First-principles data

Formula; System; Functional; Remark; Decimal log of the ratio of uptake rates on TiN(100) and on Si3N4 at 150 °C; Decimal log of the ratio of uptake rates on TiN(100) and on Si3N4 at 250 °C; Decimal log of the ratio of uptake rates on TiN(100) and on Si3N4 at 350 °C
bare TiN(100) versus amorphous Si3N4 with 4.3 NH2 and 4.3 NH per nm²; "initial uptake of (1-ethyl-1,4-cyclohexadiene)(ethylbenzene)ruthenium after the inhibitor acetic acid (100 Pa; a layer with a one-molecule gap in each cell wherever it stays), precursor at 10 Pa"; transition-state theory on optB88-vdW//r2SCAN+rVV10 (no better than guessing on published processes); "r2SCAN+rVV10 missed its lab check on sticking probabilities; first steps on ideal surfaces, not a film's selectivity; one patch of a glass that a learned potential made; the slab has a lower form; this approach missed its lab check on selectivity; uptake on Si3N4 is rough; uptake on TiN(100) is rough"; -7.5; -7.4; -7.2